DFT results

Calculations on MgTi2O4 (space group R3m) with DFT (r2SCAN) yield a largest atomic magnetic moment of 0.63 μ_B, a saturation magnetization of 0.00 T, an absolute value of the spin polarization at EF of 0.00 % and a min(E_non-FM) − EFM of -11 meV per magnetic atom. With DFT (r2SCAN), we obtain for cubic AlCa3O (space group Pm-3m) (remark: the magnetic order is undecided) a largest atomic magnetic moment of 0.20 μ_B, a saturation magnetization of 0.05 T and an absolute value of the spin polarization at EF of 1 %.